Calculated properties

## the gas-phase reaction Ti(iPr)(OMe)3 → Ti(OMe)3 + iPr
ωB97M-V//PBE0-D3(BJ) results
Gibbs free energy change of the reaction at 500 K and 1 bar: 98 kJ mol⁻¹
Gibbs free energy change of the reaction at 700 K and 1 bar: 57 kJ mol⁻¹

## gas-phase reaction [AlMe2(OAc)]2 → 2 AlMe2(OAc)
ωB97M-V//PBE0-D3(BJ) results
remark: not checked against measurements
Gibbs free energy change of the reaction at 500 K and 1 bar: 34 kJ mol⁻¹
Gibbs free energy change of the reaction at 700 K and 1 bar: -2 kJ mol⁻¹

## gas-phase reaction WCl5(OMe2) → WCl5 + Me2O
ωB97M-V//PBE0-D3(BJ) results
remark: this method missed its lab check; spin-orbit coupling is treated only roughly
Gibbs free energy change of the reaction at 500 K and 1 bar: -3 kJ mol⁻¹
Gibbs free energy change of the reaction at 700 K and 1 bar: -34 kJ mol⁻¹